DFT results

[BEEF-vdW] Nb5In (110) surface [P4/mmm, no. 123], 9.6 Å film: work function = 4.71 eV
[r²SCAN+SOC] LaRhPdP2 (100) surface [P4/nmm, no. 129], 8.4 Å film: work function = 4.03 eV
[r²SCAN+SOC] ZrTa2WC4 (100) surface [I-4m2, no. 119], 8.9 Å film: work function = 3.43 eV
[DFT (r2SCAN)] La2Pd2Te (100) surface [P4/mbm, no. 127], 7.8 Å film: work function = 2.63 eV
[hybrid DFT (HSE06)] Pd6Zn2B (111) surface [Fm-3m, no. 225], 4.6 Å film (remark: doubtful): work function = 4.96 eV
[DFT (PBEsol)] Pd6ZnIn5 (010) surface [C2/m, no. 12], 20.5 Å film: work function = 4.56 eV
[r²SCAN+SOC] Nb2Si (100) surface [I4/mcm, no. 140], 6.1 Å film: work function = 3.56 eV
[DFT (PBEsol)] BeSnSb2 (110) surface [I-42d, no. 122], 19.2 Å film: work function = 4.50 eV
[DFT (LDA)] CoAg2Cu3 (10-10) surface [P-3m1, no. 164], 9.2 Å film (remark: doubtful): work function = 4.87 eV
[DFT (PBEsol)] Pd8Sn (110) surface [I4/mmm, no. 139], 17.6 Å film: work function = 5.05 eV
[DFT (PBEsol)] Sc2NiAs, (010) film, about 9 Å thick (on the ordered crystal's own axes) (remark: doubtful: the cells may be in different spin or electronic states, so their differences needn't come from the stated change): work function = 3.90 eV
[DFT (PBEsol)] Hf4SiP (101) surface [P4/mcc, no. 124], 10.1 Å film: work function = 3.47 eV
[DFT (PBEsol)] SrZn2Al2 (100) surface [I4/mmm, no. 139], 6.3 Å film: work function = 3.65 eV
[MS0] Sc2SbTe (11-20) surface [R3m, no. 160], 8.1 Å film: work function = 3.75 eV
[r²SCAN+SOC] AuZn4Ga [P4/mmm], (110) surface, 7.3 Å film: work function = 4.44 eV
[hybrid DFT (HSE06)] Pt4Au5 (110) surface [I4/mmm, no. 139], 6.0 Å film: work function = 5.64 eV
[DFT (PBEsol)] CoAg2Cu (11-20) surface [R3m, no. 160], 6.8 Å film: work function = 4.38 eV
[DFT (r2SCAN)] Sc2CoSiGe [C2/m], (010) surface, 5.9 Å film: work function = 4.02 eV
[hybrid DFT (HSE06)] NiCuSn6 (11-20) surface [R-3, no. 148], 9.3 Å film: work function = 4.33 eV
[DFT (PBEsol)] La3Pd [Pnma], (100) surface, 7.2 Å film: work function = 2.98 eV
[HSE12s] FeGaGe (010) surface [Fddd, no. 70], 6.4 Å film: work function = 3.91 eV
[hybrid DFT (HSE06)] Pd8SnAs2 (100) surface [P-1, no. 2], 8.9 Å film: work function = 4.84 eV
[r²SCAN+rVV10] V5Cr (100) surface [Cmmm, no. 65], 8.3 Å film: work function = 4.79 eV
[hybrid DFT (HSE06)] Hf4C3N [P4/mmm], (110) surface, 11.4 Å film: work function = 3.35 eV
[optB86b-vdW] Y2Pd2In (100) surface [P4/mbm, no. 127], 7.7 Å film: work function = 3.39 eV
[DFT (PBEsol)] Y2TeSe [P4mm], (110) surface, 5.8 Å film: work function = 3.28 eV
[r²SCAN+SOC] YScPd4Sn2 (11-20) surface [R-3m, no. 166], 11.6 Å film: work function = 3.73 eV
[WC] Mg4CuIn (001) surface [C2/c, no. 15], 9.9 Å film: work function = 3.19 eV
[HSE12] LaAg2Sn (11-20) surface [P6_3/mmc, no. 194], 11.9 Å film: work function = 3.71 eV
[DFT (r2SCAN)] CoGe2, (100) slab, about 7 Å thick, with Ir for the outermost Co: work function = 4.85 eV
[DFT (r2SCAN)] Sr8MgIn2 (010) surface [Immm, no. 71], 9.6 Å film: work function = 2.49 eV
[DFT (r2SCAN)] HfPdCuSi2 [I-4m2], (100) surface, 7.5 Å film: work function = 4.31 eV